At the DFT (LDA) level, Al₄InN₃As₂ (R3m, no. 160) shows a density of states within about 0.2 eV of the Fermi energy of 0.133 states/eV per atom. According to DFT-r2SCAN, AgSc₃Lu₂Se₈ (R3m, no. 160) has a lowest zone-center optical phonon frequency (negative if imaginary) of 53.73 cm-1. At the DFT-r2SCAN level, GaInAsSb (P3m1, no. 156) shows a lowest zone-center optical phonon frequency (negative if imaginary) of 38.31 cm-1. At the DFT-PBEsol level, Na3CdH5 (I4/mcm) shows a stiffness matrix element C13 of 17.15 GPa, a stiffness matrix element C33 of 43.23 GPa, a stiffness matrix element C44 of 19.11 GPa, a Poisson's ratio (Hill) of 0.239, a polycrystalline longitudinal sound velocity of 4.074 km s⁻¹ and a transverse acoustic velocity v_T in polycrystalline form of 2.384 km s⁻¹. According to SevenNet-0 (machine-learned potential), GaIn₃P₂Sb₂ (R3m, no. 160) has an average volume per atom of 30 A^3/atom. According to DFT-HSE06, GaAlNAs (R3m) has a density of states within about 0.2 eV of the Fermi energy of 0.084 states/eV per atom. According to r2SCAN+SOC, Y3AuZn2 (P-3m1) has a density of states within about 0.2 eV of the Fermi energy of 0.609 states/eV per atom. According to r2SCAN0, Sr₂CaSb₂ (P3̄m1, no. 164) has a calculated minimum direct band gap of 2.045 eV.